formula, symmetry, system, functional, remark, result
Co2PdSi2(100), "P4/mbm, tetragonal", 6.6 Å thin film, GGA-PBEsol, -, work function 4.89 eV
LaIr2Ga2, "P4/nmm, tetragonal", "neutral antisite Ir on the La sublattice (Ir_La), 30-atom cell, chemical potentials of the pure elements", GGA-PBEsol, -, defect formation energy 5.32 eV
GaAlP2(100), "C2/m, monoclinic", 19.3 Å thin film, r²SCAN, -, ionization potential 4.88 eV
Hf4O, -, "(010)-oriented film, about 14 Å thick, with titanium in place of the outermost hafnium", HSE, doubtful, work function 2.99 eV
HfRhCoGa(110), "F-43m, cubic", 8.6 Å thin film, MS0, doubtful, work function 4.14 eV
Li5NBr2(010), "Immm, orthorhombic", 6.0 Å thin film, HSE, -, calculated band gap 2.91 eV
Mo10CuRhAl4, "I-42m, tetragonal", -, optPBE-vdW, doubtful: it includes the strain energy of another functional's geometry, energy of formation -0.12 eV per atom
La2Pd3Zn6, "P31m, trigonal", "neutral native Zn interstitial (Zn_i), 33-atom supercell", rev-vdW-DF2, -, density of states within about 0.4 eV of the Fermi level 0.472 states/eV per atom
Fe2CoNi3, Cmmm, "(010) surface, 10.4 Å film", HSE, doubtful: it includes the strain energy of another functional's geometry, surface energy 2.36 J/m²
Hg2Zn3S4Se, "I-4m2, tetragonal", "neutral antisite Se on the Hg sublattice (Se_Hg), 30-atom cell, chemical potentials of the pure elements", HSE, -, defect formation energy 2.27 eV
Zn2Lu2AlGaSe2Te6, P1, -, GGA-PBEsol, -, mean electron mass 0.35 electron masses
Zr10MnSb5, "C2, monoclinic", "neutral missing Zr atom (v_Zr) (15-fold site), 32-atom supercell", PBEsol+DMFT, -, largest lasting moment of a d shell in the paramagnet 2.912 μB; largest instantaneous moment of a d shell 3.273 μB
MgScHfFe(110), "P4mm, tetragonal", 10.8 Å thin film, HSE12+SOC, -, calculated band gap 0.00 eV
Rb2IrF6, "Fm-3m, cubic", "neutral missing Rb atom (v_Rb), 36-atom supercell", MVS, "doubtful: the average over energy may be far from the value at the Fermi level itself, and can even change the other way", density of states within about 0.4 eV of the Fermi level 0.338 states/eV per atom; spin polarisation near the Fermi level -85.92 %
Zr6NbMoC8, "C2/m, monoclinic", -, r²SCAN, -, lattice constant a 5.674 Å; lattice constant b 3.276 Å; lattice constant c 21.47 Å
Zr3NbC4, Cmmm, "neutral H interstitial, 32-atom cell", r²SCAN, -, density of states within about 0.4 eV of the Fermi level 0.235 states/eV per atom
A15 Mo3Pt, -, "W on the Mo site (W_Mo), substituted fraction x = 1/24", PET-OMat-S (machine-learned potential), -, substitution energy 0.18 eV
Sr2H3NO6, "P-62m, hexagonal", "Si on the N site (Si_N), with 16.7% silicon", LDA, -, calculated widest gap near the Fermi level 2.879 eV; calculated gap between filled and empty levels 0.000 eV
YScZnIn, "F-43m, cubic", -, LDA, doubtful: it includes the strain energy of another functional's geometry, energy of formation -0.45 eV per atom
Ge2Si, "P1, triclinic", "Bi on the Ge site (Bi_Ge) (site 2 of 8), substituted fraction x = 1/16", GGA-PBEsol, doubtful, substitution energy 1.29 eV
SnSiO3, "R-3, rhombohedral", "neutral native Sn interstitial (Sn_i), 30-atom supercell", HSE, -, calculated widest gap near the Fermi level 1.003 eV; calculated gap between filled and empty levels 0.974 eV
Bi4V2O11, P-1, "neutral V-on-Bi antisite (site 2 of 2), 34-atom cell", HSE, doubtful: two programs disagree under PBEsol, largest spin moment on one atom 1.630 μB
V2Zn3HgGa2, Fmmm, -, GGA-PBEsol, -, bulk modulus 132 GPa
Pd3Cu2In, "Cmmm, orthorhombic", -, GGA-PBEsol, -, energy of formation -0.31 eV per atom